Computed values

crystal & symmetry & system & method & enthalpy of formation [eV/atom] \\
\hline
Ho₃As₅O₁₂ & R3 & - & HSE06 & -2.2 \\
MnSc₂Mo₂O₁₂ & Pbcn & - & r²SCAN & -2.4 \\
Y₂Te₂Se & R3̄m & - & r²SCAN & -1.8 \\
Na₃MgP₂O₆N & P2₁ & non-spin-polarized & r²SCAN+rVV10 & -2.3 \\